DFT results

According to PBEsol, with HSE06's band energies, TmZr$_{2}$Pt$_{2}$AgSn$_{3}$ (P3m1, No. 156) (carriers: holes) has an acoustic phonons' share of the holes' resistance, to the nearest 5% of 15 % and a holes' density-of-states mass on HSE06's bands of 1.48 mₑ. At the PBEsol, with HSE06's band energies level, TlTmS$_{2}$ (R-3m, No. 166) shows an acoustic phonons' share of the holes' resistance, to the nearest 5% of 0.00 %, a momentum relaxation time of holes of 16 fs, a hole mobility along c, where the crystal is tetragonal, trigonal or hexagonal of 130 cm²/(V s), a hole mobility from full matrix elements, along the best axis of 130 cm²/(V s), a size of the Seebeck coefficient with 10¹⁸ holes per cm³, by that model of 340 μV/K and a holes' density-of-states mass on HSE06's bands of 0.39 mₑ. According to PBEsol, with HSE06's band energies, HgBeTe2 (mercury beryllium telluride) (I-42d) (carriers: holes) has an acoustic phonons' share of the holes' resistance, to the nearest 5% of 10 % and a holes' density-of-states mass on HSE06's bands of 0.54 mₑ. At the PBEsol, with HSE06's band energies level, InAl$_{2}$Sb$_{3}$ (Cc, No. 9) shows an acoustic phonons' share of the holes' resistance, to the nearest 5% of 20 %, a momentum relaxation time of holes of 100 fs, a hole mobility from full matrix elements, along the best axis of 490 cm²/(V s), a size of the Seebeck coefficient with 10¹⁸ holes per cm³, by that model of 380 μV/K, a holes' density-of-states mass on HSE06's bands of 0.54 mₑ and a weighted hole mobility, the mobility times the density-of-states mass to the power 3/2 of 180 cm²/(V s). At the PBEsol, with HSE06's band energies level, YAuS$_{2}$ (R-3m, No. 166) (carriers: holes) shows an acoustic phonons' share of the holes' resistance, to the nearest 5% of 0.00 % and a holes' density-of-states mass on HSE06's bands of 0.51 mₑ. According to PBEsol, with HSE06's band energies, 2H-AgGaO$_{2}$ (P6$_{3}$/mmc, No. 194) (carriers: holes) has an acoustic phonons' share of the holes' resistance, to the nearest 5% of 15 % and a holes' density-of-states mass on HSE06's bands of 7.02 mₑ.